RbAsS₃ [Immm, no. 71], using the CsAsS₃ cell parameters by mBEEF => hole effective mass (harmonic mean over directions) 1.592 m_e
rhombohedral Si$_3$Ge$_6$C [#160], under uniaxial strain of +2% in the [0001] direction by GFN1-xTB (tight binding) => near-Fermi-level density of states (DOS, window half-width ≈ 0.2 eV) 0.120 states/eV per atom
C₅H₅ClIAs [P2₁/m, No. 11], at a pressure of 3 GPa by r²SCAN+D3(BJ) (remark: doubtful) => hole effective mass (harmonic mean over directions) 2.295 m_e
monoclinic PbSn$_2$CdS$_4$ [#10] by r2SCAN => density 5.912 g/cm3, mean nearest-neighbour distance 2.854 angstrom, lattice constant a 7.045 angstrom, lattice constant b 4.086 angstrom, cell parameter along the c axis 7.093 angstrom, cell angle beta (conventional cell) 109.5 degrees